Calculated properties

neutral O atom interacting with a neutral Xe atom in vacuum, lowest electronic state found, head-on collision, by centre-of-mass energy / scalar-relativistic LDA (remark: not checked against measurements) / closest-approach distance at 1 eV 1.569 angstrom / closest-approach distance at 3 eV 1.484 angstrom / closest-approach distance at 10 eV 1.334 angstrom / closest-approach distance at 30 eV 1.156 angstrom / closest-approach distance at 100 eV 0.930 angstrom / closest-approach distance at 300 eV 0.698 angstrom